Crystal & Method & Remark & Ta-N bond length of the adsorbed species [Å] \\
\hline
Ta(HI)NI* on the N-terminated ε-TaN(10-11) surface & rev-vdW-DF2 & some starts fell apart, so it may be short-lived & 1.89 \\